We ran GGA-PBEsol on the (010) surface of orthorhombic Ag2SO4 [Fddd] (5.7 Å film) and found that its electron affinity is 4.88 eV.